{"compound": "Nb2MoO6", "space_group": "P21/c", "method": "DFT (r2SCAN)", "density [g/cm³]": 6.09, "energy above competing phases [meV/atom]": 37, "cohesive energy [eV/atom]": 6.51, "states at Fermi level [per eV per atom]": 0.18}
{"compound": "La4 O9 Ti2", "space_group": "P2/c", "method": "r2SCAN+U", "energy of formation [eV per atom]": -3.56}